Simulation summary

Task: estimate the r2SCAN+U result for LiGaGe2O6 (C2/c).
Answer: net moment 0.00 μB/atom

Task: estimate the r2SCANh result for Cu2HgSiTeS3 (Cm).
Answer: net moment 0.00 μB/atom

Task: estimate the r2SCAN+rVV10 result for wurtzite-derived Mg2SbN3 (Cmc21).
Answer: net moment 0.00 μB/atom

Q: What does r2SCAN meta-GGA give for Hf3Al2 (P42/mnm)?
A: The net moment is 0.00 μB/atom.

Q: What does r2SCAN meta-GGA give for V7Pt (Im-3m)?
A: The net moment is 0.00 μB/atom.

Q: What does r2SCAN meta-GGA give for Cu2Cr3TiSe8 (R-3m) (remark: the magnetic order is undecided)?
A: The net moment is 0.60 μB/atom.

Task: estimate the r2SCAN meta-GGA result for spinel CdIn2S4.
Answer: net moment 0.00 μB/atom

Q: What does r2SCAN meta-GGA give for Ti4Re3Ni (P4/mmm)?
A: The net moment is 0.00 μB/atom.

Task: estimate the r2SCAN+rVV10 result for Rb2SnO3 (Cmcm).
Answer: net moment 0.00 μB/atom

Task: estimate the r2SCAN+rVV10 result for BaAu2SnS4 (C2221).
Answer: net moment 0.00 μB/atom

Q: What does rev-vdW-DF2 give for Nb3WSe2S6 (Imm2)?
A: The net moment is 0.00 μB/atom.

Q: What does DFT (PBEsol) give for LaCu2In2 (C2/m)?
A: The net moment is 0.00 μB/atom.

Task: estimate the r2SCAN meta-GGA result for Mg3MnRh4 (Im-3m).
Answer: net moment 0.00 μB/atom

Task: estimate the r2SCAN+U result for CdCo2O4 spinel.
Answer: net moment 0.00 μB/atom

Q: What does r2SCAN+rVV10 give for Mg3In2Se6 (R-3m)?
A: The net moment is 0.00 μB/atom.

Task: estimate the r2SCAN meta-GGA result for KAu3Sn3 (Pmmn).
Answer: net moment 0.00 μB/atom